{"compound": "Zr2Ir", "space_group": "I4/mcm", "method": "WC", "density of states N(E) averaged over approximately E_F ± 0.2 eV [states/eV per atom]": 1.099}